Formula; Space group; Theory; Bulk modulus [GPa]
Ti3W3Al2; R32; DFT-PBEsol; 183
NiVO4; C2/c; PET-OMat-S (machine-learned potential); 60
Pd4AuCu; P4/mmm; EAM (force field); 173
Ba2SeH2; I4/mmm; DFT-r2SCAN; 36
BaSr2Fe3O9; P-3m1; PET-OMat-S (machine-learned potential); 122
Pt4ZnAu3; Fmm2; DFT-r2SCAN; 199
Sr2RhCoSi2; P-4m2; MACE-MPA-0 (machine-learned potential); 39
Cr3CN; Cmcm; SevenNet-0 (machine-learned potential); 302
Y3GeC; Pm-3m; DFT-PBEsol; 88
Cr9Co2Ir; Immm; MACE-MPA-0 (machine-learned potential); 168
Pt5Ni7; C2/m; SevenNet-0 (machine-learned potential); 254
RbAlPH; P63mc; DFT-PBEsol; 41
Mn2Sn3O8; C2/m; rigid-ion Morse (force field); 108
Zr6GaSb2; P-62m; PET-MAD-S 1.6 (machine-learned potential); 104
Cs2TaBr2Cl2I2; Fmmm; DFT-PBEsol; 11
ZrPd3Hg4; I4/mmm; DFT-r2SCAN; 114